crystal & symmetry & system & method & remark & result & lab value \\
\hline
fluorite-type SrCl2 & No. 225 & (110)-plane biaxial strain: -1% & DFT (PBEsol) & - & theoretical minimum vertical band gap 5.290 eV & unstrained SrCl2 (Fm-3m): band gap 7.5 eV \\
4H-Ag & P63/mmc & - & DFT (PBEsol) & - & ab-plane electron-phonon resistivity at 300 K 1.913 μΩ-cm; e-ph resistivity at 300 K (I ∥ c) 1.774 μΩ-cm; electron-phonon coupling strength λ 0.136; electron mean free path λ (300 K) 47.26 nm & Ag (Fm-3m): resistivity 1.61 μΩ cm (298 K, high purity), electron–phonon coupling constant 0.1 (empirical, from tunnelling, Tc and specific heat); Ag (fcc, Fm-3m): resistivity 1.6 μΩ cm (293 K) \\
cubic Li3Sb & - & +0.5% strain applied along the [111] axis & DFT (PBEsol) & without LO-TO splitting & highest Γ-point phonon frequency 344 1/cm & - \\
AlB2-type TaB2 & - & - & DFT (PBEsol) & - & C13 212.2 GPa; C33 479.3 GPa; C44 235.1 GPa; isotropically averaged Drude plasma energy 9.227 eV; ab-plane unscreened plasma frequency 9.114 eV; intraband plasma energy for polarisation parallel to the c axis 9.450 eV & - \\